Simulation summary

amorphous HfO₂ film surface with an areal OH density of 6.7/nm², inhibitor layer of (3-aminopropyl)triethoxysilane (bound by APTES + H* → SiC7H18NO2* + C2H6O), cell footprint 1.19 nm²
functional: optB88-vdW//r2SCAN+rVV10
remark: r2SCAN+rVV10 missed its lab check on layers' densities and losses; one patch of a glass that a learned potential made
reaction energy per molecule for raising the grafting density from 0 to 0.8 nm⁻²: -1.91 eV

amorphous SiO₂ film surface with an areal OH density of 4.1/nm², tricarbonyl(trimethylenemethane)ruthenium adsorbed on a full inhibitor layer of (dimethylamino)dimethyl(3,3,3-trifluoropropyl)silane (bound by SiMe2(C2H4CF3)(NMe2) + H* → SiC5H10F3* + C2H7N; 2.1 per nm²), less one molecule per cell,, cell footprint 1.45 nm²
functional: optB88-vdW//r2SCAN+rVV10
remark: not checked against measurements; one patch of a glass that a learned potential made; the slab has a lower form
adsorption energy for molecular (undissociated) adsorption, negative if favorable: -0.93 eV

clean TiN(100) surface, reaction [C3H3N2]* + Ru(tmm)(CO)3 → [C3H3N2]Ru(tmm)(CO)2* + CO (Ru(tmm)(CO)3 = tricarbonyl(trimethylenemethane)ruthenium) at a full inhibitor layer of imidazole (bound by imidazole → C3H3N2* + ½ H2; 3.9 per nm²), cell footprint 1.78 nm²
functional: rev-vdW-DF2//r2SCAN+rVV10
remark: not checked against measurements; a higher saddle may lie on the way; from a constrained structure, not a true saddle; its electronic state is in doubt; other bonds change too; the top may be a constrained point on the way into the layer
energy of the transition state with respect to the separated reactants: 0.94 eV

Ru (0001), bare, reaction RuO4 → RuO3* + O* at a full inhibitor layer of octylphosphonic acid (bound by OctPO3H2 → PC8H18O3* + ½ H2; 5.7 per nm²), cell footprint 1.57 nm², gas pressure set to 10 Pa
functional: transition-state theory on r2SCAN+rVV10
remark: not checked against measurements; from a constrained structure, not a true saddle; its electronic state is in doubt; the top may be a constrained point on the way into the layer; with estimated vibrations
log10 A (s⁻¹), reaction from the adsorbed state, 250 °C: 12.1
log10 k_fwd (k_fwd in s⁻¹, adsorbed reactant) at 250 °C: -14.1

W (110), bare, reaction Hf(OtBu)4 → C16H35HfO4* + H* (by C-H scission; Hf(OtBu)4 = tetrakis(tert-butoxo)hafnium) at a full inhibitor layer of butanethiol (bound by BuSH → C4H9S* + ½ H2; 6.1 per nm²), less one molecule per cell,, cell footprint 1.48 nm²
functional: r2SCAN+rVV10
remark: not checked against measurements; the reference layer relaxed to a lower form
energy of the transition state with respect to the separated reactants: 1.91 eV
activation barrier from the adsorbed state: 2.85 eV
ΔETS, inhibited minus uninhibited surface, each at its best site: 4.82 eV
energy of the adsorbed products relative to the separated reactants: 1.18 eV